Calculated properties

Within rev-vdW-DF2, Sc in place of one Ti atom 1.3 Å below the Al-terminated Al3Ti(110) surface is found to have a h_Sc above the clean-surface top atomic plane of -1.09 Å, a Sc displacement from the ideal lattice site of 0.16 Å, a distance from the scandium atom to its nearest aluminum neighbor of 2.75 Å, a Bader net atomic charge Q(Sc) of 1.14 e and a greatest distance moved by a host atom of 0.13 Å.